Q: What does GGA-PBEsol give for VPO5 in P4/nmm?
A: The elastic constant C44 is 19.60 GPa, the polycrystalline Poisson's ratio ν (Hill average) is 0.234, the longitudinal sound velocity v_l (polycrystalline) is 5.632 km s⁻¹, the transverse acoustic velocity v_T in polycrystalline form is 3.318 km s⁻¹ and the elastic-constant Debye temperature T_D is 482.4 K.